DFT results

According to SevenNet-0 (machine-learned potential), BaLuAl4Ge4 (P2/m) has an isotropic shear modulus μ (Hill approximation) of 14.35 GPa and a VRH-averaged elastic modulus E of 39.68 GPa.
According to DFT (PBEsol), rock-salt SrO (Fm-3m) has an isotropic shear modulus μ (Hill approximation) of 59.46 GPa, a VRH-averaged elastic modulus E of 147.3 GPa, an elastic modulus C11 of 185.5 GPa, an elastic modulus C12 of 47.95 GPa and an elastic modulus C44 of 53.95 GPa. Experimentally, SrO (Fm-3m) has a shear modulus of 58.7 GPa, a Young's modulus of 143 GPa (cubic, 293 K, polycrystal average from single-crystal data), a C11 of 160.1 GPa (cubic, single crystal, 300 K), a C12 of 43.5 GPa (rock salt, single crystal) and a C44 of 55.87 GPa (rock salt, 298 K).